First-principles data

r2SCAN+rVV10+SOC run on rhombohedral PbSnS2 (R-3m) finished: cell volume per atom = 25.0 Å³/atom
DFT (PBEsol) run on cubic CrMn2Ru (Fm-3m) (remark: doubtful) finished: cell volume per atom = 12.4 Å³/atom
DFT (r2SCAN) run on orthorhombic Sr3CaTe4 (Cmmm) finished: cell volume per atom = 36.4 Å³/atom
hybrid DFT (HSE06) run on NiW3B4 (Cm) finished: cell volume per atom = 9.9 Å³/atom